Simulation summary

At the DFT (r2SCAN) level, Ta<sub>6</sub>WC<sub>7</sub> (C2/m, no. 12) shows a cell volume per atom of 11.0 Å^3/atom.
According to DFT (PBEsol), Cr9Co2Ir (Immm) has a cell volume per atom of 11.3 Å^3/atom.
According to DFT (PBEsol), Al<sub>3</sub>BNP<sub>3</sub> (P1, no. 1) (remark: doubtful: it relaxed to a cell whose proportions differ from the given one's by over 8%) has a cell volume per atom of 15.5 Å^3/atom.
At the DFT (PBEsol) level, Cs4IrRhBr10 (I4/mmm) shows a cell volume per atom of 35.9 Å^3/atom.
At the rigid-ion Morse (force field) level, ordered Mg<sub>0.5</sub>Zn<sub>0.5</sub>O (Pmmn, no. 59) shows a cell volume per atom of 9.3 Å^3/atom.
According to DFT (PBEsol), Pb3SSeTe (P21/m) has a cell volume per atom of 32.1 Å^3/atom.
According to hybrid DFT (HSE06), K<sub>2</sub>ZrCl<sub>4</sub>Br<sub>2</sub> (I4/m, no. 87) has a cell volume per atom of 31.8 Å^3/atom.
At the DFT (r2SCAN) level, TaNbW4Mo10 (P4/mmm) shows a cell volume per atom of 15.9 Å^3/atom.